- zinc-blende SiGe (F-43m), silicon vacancy neighboring a hydrogen interstitial, an ordered alloy, charge -3, atom: Ge with 1 H at 1.54 Å and 3 Si at 2.38 to 2.39 Å, 1.5 Å from the defect: HSE06 ΔSCF on r²SCAN geometries (remark: such values missed their lab check; one k-point can split like atoms by about 0.3 eV) core-level Ge 2p binding-energy shift (relative to the perfect crystal) -0.82 eV
- Pd (Fm-3m), interstitial S, most stable site, S next to 6 Pd, S taken from S2 gas: r²SCAN+rVV10 on rescaled r²SCAN geometries (remark: not checked against measurements; run without spin, though r2SCAN would give the crystal moments) solution energy (without zero-point energy) -0.58 eV, solution energy (with zero-point energy from r2SCAN) -0.53 eV
- ZrO2 in the tetragonal P42/nmc structure with Al replacing 6.25% of the cations, charge-balanced by vacancies on 1.56% of the O sites, Zr30Al2O63 SQS supercell, one configuration, matched to the polar phase's (001) plane at -3% biaxial strain, own lowest-energy orientation: DFT-LDA (remark: not checked against measurements) shortest edge of the pseudocubic cell 4.850 Å, middle edge of the pseudocubic cell 5.034 Å, longest edge of the pseudocubic cell 5.157 Å
- CH3NCH* dissociation to CH2NCH* + H* on the HfN(100) surface exposing both Hf and N: RPBE//rev-vdW-DF2 (remark: not checked against measurements; the program warned about an electronic state) reaction energy (each species adsorbed separately) 0.64 eV